According to PBEsol, NiAl3 (C2/m) has a D(E) averaged from about 0.2 eV below to about 0.2 eV above EF of 0.465 states/eV per atom.
According to PBEsol, the (11-20) surface of VWCN (R3m) (7.5 Å film) has a D(E) averaged from about 0.2 eV below to about 0.2 eV above EF of 0.632 states/eV per atom.
According to PBE, trigonal ZrTa₂C₃ (zirconium tantalum carbide) (P-3m1, No. 164) has a D(E) averaged from about 0.2 eV below to about 0.2 eV above EF of 0.299 states/eV per atom.
According to r²SCAN+D3(BJ), SnP (I4mm) has a D(E) averaged from about 0.2 eV below to about 0.2 eV above EF of 0.233 states/eV per atom and an average vF of 14.32 10⁵ m/s.
According to WC, a (001) film of LaTe (lanthanum telluride) (thickness ≈ 10 Å, Y substituted for the outermost La) has a D(E) averaged from about 0.2 eV below to about 0.2 eV above EF of 0.535 states/eV per atom.
At the PBE level, the (100) surface of rutile VO₂ (P4₂/mnm, No. 136) (thickness t = 4.6 Å) shows a D(E) averaged from about 0.2 eV below to about 0.2 eV above EF of 0.412 states/eV per atom, a spin polarization near EF of 99.56 % and a maximum spin magnetic moment on a single atom of 1.040 μB.
At the PBEsol level, Ni3Cu2 (I4/mmm) shows a D(E) averaged from about 0.2 eV below to about 0.2 eV above EF of 1.261 states/eV per atom, a spin polarization near EF of -54.72 % and a maximum spin magnetic moment on a single atom of 0.534 μB.
According to PBEsol, the (110) surface of Ta (Im-3m) (9.3 Å film) has a D(E) averaged from about 0.2 eV below to about 0.2 eV above EF of 1.274 states/eV per atom.